{"formula": "Cu6SnWSe4S4", "sg": "Imm2", "xc": "DFT (PBEsol)", "transverse acoustic velocity vT in polycrystalline form [km/s]": 2.016, "ΘD (elastic) [K]": 245.8}